First-principles data

* SiCl2F2 adsorbed on Si/Ti-terminated Ti5Si3(0001): detailed balance with unit sticking on r2SCAN+rVV10//rev-vdW-DF2 (remark: the same calculation in rev-vdW-DF2 missed its lab check on binding energies; run without spin, with rev-vdW-DF2's change with spin added; the program warned about an electronic state) log10(k<sub>d</sub>/s⁻¹) for desorption at 200 °C -6.4, log10(k<sub>d</sub>/s⁻¹) for desorption at 300 °C -2.4, log10(k<sub>d</sub>/s⁻¹) for desorption at 400 °C 0.4
* reaction SiF<sub>3</sub>-OAl(OH)<sub>2</sub>(H<sub>2</sub>O) + OH⁻ (aqueous Si–O cleavage, Al silicate cluster model), associative attack at 1 molar etchant, with 3 more water molecules included explicitly: ωB97M-V/C-PCM//B3LYP-D4 (remark: this method missed its lab check; rough, as its top isn't a saddle; the metal has fewer neighbors than in many solids, so may react far more easily than its film; the metal may hold too few waters; forms with a further bridge, which can be much lower, were left out) Gibbs free energy barrier at 25 °C (largest rise from the reactants or any preceding minimum) 31.9 kJ/mol, common logarithm of the transition-state theory (TST) rate per bond per second in 1 molar etchant at 25 °C 7.2
* α-cristobalite SiO<sub>2</sub>(101) slab bearing 4.9 single silanols (≡Si-OH) per square nanometer of surface, band of the scissor of CH2 bonded to two C (one mode per cell) at the reacting site after the step O-H* + SiMe3(NC4H8) → O-SiMe2(NC4H8)* + CH4, cell area 1.6 nm²: r2SCAN+rVV10 (remark: not checked against measurements; the product may have lower forms) I<sub>IR</sub> per cell (E ⊥ surface) 0.4 km/mol
* free-standing (001) slab of polar orthorhombic (Pca21) ZrO<sub>2</sub> with 6 cation layers, polar c axis, 1×2 cell, 2 OH⁻ on the P+ face and 2 H⁺ on the P− face, 2 Sc_Zr + 1 V_O per 53 Å² cell, Sc in the outermost cation layer of the P+ face: r2SCAN on r2SCAN+rVV10 geometries (remark: the same calculation in r2SCAN+rVV10 missed its lab check; includes a lasting rearrangement of the host; the doped film is only metastable with the dopants in the middle; includes a lasting rearrangement of the host with the dopants in the middle; includes a rearrangement of a face with the dopants in the middle) E<sub>seg</sub> (vs. film center, < 0 favorable) -0.126 eV per Sc
* hydrogenated amorphous silicon carbide (SiC:H) with 42% H (modelled as Si40C44H60), reaction Si-Si + H2S → Si-SH + H-Si of one molecule with one Si-Si bond, at one 2.31 Å bond picked as typical, with the attacked Si bonded to 1 H, 2 C and 1 Si, and the leaving Si to 2 C and 2 Si at angles of 103°, 113° and 114° to the bond: r2SCAN+rVV10 (remark: this method missed its lab check on reaction energies; the glass is a bond-switching model) E(product) − E(empty glass) − E(free molecule) 1.06 eV
* C1 W2 (P-31m), scandium diffusing by the vacancy mechanism, replacing tungsten, with a tungsten-site vacancy as its partner: DFT-r2SCAN (remark: not checked against measurements) binding energy of the solute–vacancy pair (positive values mean binding) 0.09 eV
* ordered Hf<sub>0.5</sub>Zr<sub>0.5</sub>O<sub>2</sub> (Pc), W<sub>Hf</sub>–N<sub>O</sub> center, polar orthorhombic phase, Hf and Zr in alternate (001) planes, charge -1, spin 1, on the O site with 2 Hf and 2 Zr at a mean 2.19 Å, about C1 symmetry, nucleus: O with 1 W at 2.06 Å, 1 Hf at 2.13 Å and 1 Zr at 2.14 Å, 2.06 Å from the atom with the most spin: r2SCAN on HSE06 geometries (remark: in a test radical the isotropic part was over 25% off the all-electron value) ¹⁷O Fermi contact term -1.31 MHz, anisotropic ¹⁷O hyperfine coupling constant b (A∥ = a + 2b) 1.69 MHz
* ZnO (space group P63mc) doped with 1.2×10²¹ cm⁻³ Ce (2.78% of the Zn sublattice), neutral dopants repeated periodically, r2SCAN lattice constants of the undoped host, site symmetry m (C<sub>s</sub>), SOC neglected: LAK on r2SCAN geometries (remark: not checked against measurements; another form is close in energy, and other methods may prefer it) mean energy of the second-lowest majority-spin Ce f level in the conduction band (above the valence band edge) 4.08 eV, bottom of the second-lowest majority-spin Ce f level in the conduction band (above the valence band edge) 3.47 eV, top of the second-lowest majority-spin Ce f level in the conduction band (above the valence band edge) 4.66 eV, filling of the second-lowest majority-spin Ce f level in the conduction band 0.0 %, share on Ce of the second-lowest majority-spin Ce f level in the conduction band 80 %
* gas-phase dissociation TaCl3(NMe2) → TaCl2(NMe2) + Cl: CCSD(T)//ωB97X-D3(BJ) (remark: not checked against measurements; a ground state's spin is unsure) energy required to break the bond at T = 0 K 4.52 eV
* amorphous Si2N2O with 1.7 NH2, 3.4 OH and 3.4 NH per nm², etch step (*N)(*O)2Si(NH2) + HF(g) + HF(g) → (*N)(*O)SiF(NH2) + *OH + HF(g) (HF breaking the Si-O back bond, with a second HF as the proton's relay), at the Si that starts bonded to O at 1.63, O at 1.64, N at 1.71 and N at 1.72 Å, whose 1.63 Å bond breaks, 1.18 nm² cell: RPBE//r2SCAN+rVV10 (remark: r2SCAN+rVV10 missed its lab check on barriers; a better way to the gas may need less; a higher saddle may lie on the way; its edge-sharing tetrahedra may be unusually reactive; one patch of a glass that a learned potential made; one site of one small amorphous model; the surface is metastable, as it has a lower form) overall reaction barrier, taken as the greatest climb from any state to a later one on the energy profile including desorption 1.44 eV
* hydroxylated monoclinic HfO2(-111), with 2.3 terminal OH, 2.3 bridging OH and 2.3 H2O per nm², N atom (bonded to 2 C and Hf; one of 3 alike) of intact adsorbed Hf(NEtMe)4, coverage 0.76 per nm²: r2SCAN on r2SCAN+rVV10 geometries (remark: at best metastable, as a reacted form is lower; a bond of the surface opens) net Bader charge of the nitrogen atom in the ground state -1.29 e, Bader atomic charge q(N) in the core-hole final state, hole charge counted -1.20 e, extra electrons in the adsorbate's Bader volumes with the core hole relative to the ground state (overestimate of charge transfer) 0.11, spread of initial-state N 1s binding-energy shifts over like sites (maximum minus minimum) 0.31 eV
* perovskite superlattice with BaTiO<sub>3</sub> and BaZrO<sub>3</sub> layered parallel to the (001) plane, 3 and 1 cation planes in turn, stress-free, space group Pmc21, pseudocubic axes a ≤ b, single domain at 0 K and fixed strain: r2SCAN+rVV10 with PBEsol's Born charges and ε∞ (remark: this method missed its lab check; the cell is polar, so this may be a frozen ferroelectric's response) directionally averaged static relative permittivity ε<sub>r</sub> 46.9, cross-plane static dielectric constant κ 85.3, static ε<sub>r</sub> (E ∥ a) 27.7, static dielectric tensor component ε<sub>bb</sub> 27.7, c-axis static dielectric constant 85.3
* deposition of Pt(s) from PtF<sub>6</sub>(g) and 3/2 CH<sub>3</sub>OH(g), releasing 3/2 CO(g) and 6 HF(g): rev-vdW-DF2 (remark: this method missed its lab check, putting depositions too far uphill) ΔE<sub>rxn</sub> (electronic) -6.21 eV, reaction Gibbs energy at 200 °C with all gaseous species at partial pressures of 1 bar -9.77 eV, reaction Gibbs energy at 300 °C with all gaseous species at partial pressures of 1 bar -10.46 eV, reaction Gibbs energy at 400 °C with all gaseous species at partial pressures of 1 bar -11.14 eV
* NH<sub>2</sub>/NH-terminated β-Si<sub>3</sub>N<sub>4</sub>(0001) (6.0 NH<sub>2</sub> nm⁻², 6.0 NH nm⁻²), band of the symmetric N-H stretch of weakly hydrogen-bonded NH2 bonded to Hf and Si (one mode per cell) at the reacting site before the step N-Hf(NH2)(NMe2)2* + NH3 → N-Hf(NH2)2(NMe2)* + HNMe2 (earlier: Hf(NMe2)4 binds at N-H and loses NMe2 as HNMe2, then NH3 replaces the grafted group's NMe2 with NH2, releasing HNMe2), cell area 1.5 nm²: r2SCAN+rVV10 (remark: not checked against measurements) I<sub>IR</sub> per cell (E ⊥ surface) 0.0 km/mol
* monoclinic ZrO<sub>2</sub>, Nb<sub>Zr</sub>–Cl<sub>O</sub> center, charge 0, spin 1, on the O site with 3 Zr at a mean 2.09 Å, about C1 symmetry, nucleus: O with 1 Nb at 2.11 Å and 3 Zr at 2.14 to 2.26 Å, 2.11 Å from the atom with the most spin: PBEsol on HSE06 geometries ¹⁷O Fermi contact term 0.99 MHz, anisotropic ¹⁷O hyperfine coupling constant b (A∥ = a + 2b) -2.97 MHz, ¹⁷O quadrupole coupling constant -1.03 MHz, site spin magnetisation (Voronoi-cell integration) 0.084 electrons
* bulk InP (F-43m) in which 1.56% of the indium sites are occupied by aluminum (impurity density 3.1×10²⁰ cm⁻³), ordered neutral dopants, r2SCAN+rVV10 lattice parameters of the pristine host, spin-orbit coupling neglected: DFT-r2SCAN (remark: not checked against measurements) electron–dopant coupling strength (RMS matrix element × cell volume, Δk = 0.93 Å⁻¹, 0.88 eV from the CB edge) 24 eV Å³
* amorphous indium-gallium oxide (1:5 In:Ga), O atom (neighbours Ga at 1.80 Å (which has 4 O), Ga at 1.85 Å (5 O), Ga at 1.93 Å (5 O)), defect-free, melt-quenched sample 1, broadened by 1 eV, energy scale aligned to the experimental peak of ZnO: LAK with a full core hole on r2SCAN geometries (remark: not checked against measurements; a learned potential made the glass) cross section at the 1st of 3 maxima in the O K-edge NEXAFS spectrum 1.14 Mb, O K-edge absorption cross section at the 2nd of 3 peaks 0.90 Mb, σ<sub>peak</sub> (O K-edge XAS, peak 3 of 3) 0.88 Mb
* Al1 Ni1 (Pm-3m), random distribution of Zr on the Al sublattice, 6.1 defects per 100 lattice sites, i.e. 12% of the Al sublattice: LDA on PBEsol geometries density of states at the Fermi level 0.43 states/(eV atom)
* atomic N adsorbed on Ru(0001) precovered with 1.9 chd per nm², 1.59 nm² cell, chd: 1,3-cyclohexadiene: rev-vdW-DF2 closest N(ads)–Ru(surf) contact 1.91 Å
* reconstructed variant of F-bearing amorphous Al<sub>2</sub>O<sub>3</sub>, recoil ejection of AlF2 from the surface, outward-normal kick to the whole AlF<sub>2</sub> group incl. shared ligands, 4 Al-O and 2 F-Al bonds to the surface, Al 2.99 Å below the highest atom, 1.11 nm² cell, 0 K, one trajectory, 22.45 eV recoil: r2SCAN molecular dynamics (remark: a learned potential made the glass) rise in potential energy 57.02 fs into the simulation 11.87 eV, rise in potential energy 69.46 fs into the simulation 12.34 eV, rise in potential energy 80.54 fs into the simulation 13.60 eV, rise in potential energy 95.97 fs into the simulation 14.33 eV, rise in potential energy 110.27 fs into the simulation 14.56 eV, rise in potential energy 124.94 fs into the simulation 15.16 eV
* otherwise H-covered 4H-SiC(000-1), reaction B(CH3)3(g) → B(CH3)2* + CH3* (dissociative adsorption) at two neighbouring top atoms (bare C and bare C), 0.98 nm² cell: RPBE//r2SCAN+rVV10 (remark: not checked against measurements) E<sub>rxn</sub> (product vs. separated reactants) -2.34 eV
* gaseous NbOCl3, name: trichlorooxoniobium: binary-encounter-Bethe (BEB) theory on G0W0 levels//ωB97X-D3(BJ) (remark: not checked against measurements) electron-impact ionisation rate coefficient for Maxwellian electrons at kT = 2 eV 1.9e-16 m³/s, electron-impact ionisation rate coefficient for Maxwellian electrons at kT = 3 eV 2.1e-15 m³/s, electron-impact ionisation rate coefficient for Maxwellian electrons at kT = 5 eV 1.7e-14 m³/s, electron-impact ionisation rate coefficient for Maxwellian electrons at kT = 10 eV 9.9e-14 m³/s
* N1 Ta2 (P-31m), rhodium diffusing by the vacancy mechanism, replacing tantalum, with a tantalum-site vacancy as its partner: DFT-r2SCAN (remark: not checked against measurements) binding energy of the solute–vacancy pair (positive values mean binding) 0.41 eV
* amorphous Ta<sub>72</sub>C<sub>18</sub>N<sub>10</sub> (a-Ta<sub>72</sub>C<sub>18</sub>N<sub>10</sub>), melt-quenched, frozen ions: r2SCAN + Kubo-Greenwood on PBEsol geometries (remark: this method missed its lab check on glasses; a learned potential made the glass) ρ(T → 0) 194 micro-ohm cm